Computed values

1. rhodium aluminide [Pm-3m], zirconium on the rhodium site (ZrRh): RPBE on r2SCAN geometries (remark: not checked against measurements; may not be converged with the cell's size) solution energy (against bulk Zr and bulk Rh) 3.05 eV
2. titanium monosilicide [Pnma], niobium on the titanium site (NbTi): RPBE on r2SCAN geometries (remark: not checked against measurements) solution energy (against bulk Nb and bulk Ti) 0.25 eV
3. ScAl [Pm-3m], B bound to the Sc vacancy, B adjacent to 4 Al and 3 Sc, including the cost of creating the vacancy, alpha-rhombohedral boron as B source, elemental reservoir for the removed Sc: PBEsol on rescaled r2SCAN geometries (remark: not checked against measurements; a site further from the vacancy may bind it more) solution energy (without zero-point energy) 2.64 eV
4. NiSi2 [Fm-3m], Pt on Ni's site, rich limits set by the pure elements or spontaneous vacancies, ignoring other compounds: RPBE on r2SCAN geometries (remark: not checked against measurements) solution energy (Ni-rich, Pt from bulk Pt) -0.05 eV, solution energy (Si-rich, Pt from bulk Pt) -0.99 eV
5. Ru2Al3 [I4/mmm], molybdenum on the aluminum site (MoAl), lowest-energy inequivalent site, rich limits bounded by the elemental phases or spontaneous vacancy formation, competing compounds not considered: RPBE on r2SCAN geometries (remark: not checked against measurements) solution energy (Ru-rich, Mo from bulk Mo) 0.06 eV, solution energy (Al-rich, Mo from bulk Mo) 1.18 eV
6. tungsten carbide [P-6m2], interstitial chlorine atom (Cl_i), energetically most favorable site, gaseous Cl2 as the Cl reservoir: PBEsol on rescaled r2SCAN geometries (remark: not checked against measurements; the small cell strains the interstitial, raising its energy) solution energy (without zero-point energy) 8.18 eV, solution energy (with zero-point energy from r2SCAN) 8.24 eV
7. Ni2Si [Pnma], interstitial Cu: optB86b-vdW on r2SCAN geometries (remark: not checked against measurements) solution energy (against bulk Cu) 3.53 eV
8. titanium diboride [P6/mmm], interstitial niobium atom (Nb_i): PBEsol on r2SCAN geometries (remark: not checked against measurements; may not be converged with the cell's size; it pushes an atom of Ti off its site) solution energy (against bulk Nb) 11.32 eV
9. interstitial Rh in amorphous Nb2O5, charge state 0, averaged over the lowest-energy site in each cell: r2SCAN+rVV10 on r2SCAN geometries (remark: not checked against measurements; a learned potential made the glass; an electronic state is unsure; the glass settled further in some cells) solution energy (against bulk Rh) 1.68 eV, solution energy (against a free Rh atom) -4.11 eV
10. nickel monoaluminide [Pm-3m], chromium on the aluminum site (CrAl): PBEsol on r2SCAN geometries (remark: not checked against measurements) solution energy (against bulk Cr and bulk Al) 1.94 eV
11. trimolybdenum silicide [Pm-3n], osmium on the molybdenum site (OsMo), chemical potentials bounded by the elemental phases or spontaneous vacancy formation, competing compounds not considered: RPBE on r2SCAN geometries (remark: not checked against measurements) solution energy (Mo-rich, Os from bulk Os) 0.86 eV, solution energy (Si-rich, Os from bulk Os) 0.45 eV
12. zirconium diboride [P6/mmm], iron on the zirconium site (FeZr), chemical potentials bounded by the elemental phases or spontaneous vacancy formation, competing compounds not considered: RPBE on r2SCAN geometries (remark: not checked against measurements; may not be converged with the cell's size) solution energy (Zr-rich, Fe from bulk Fe) 3.80 eV, solution energy (B-rich, Fe from bulk Fe) 0.81 eV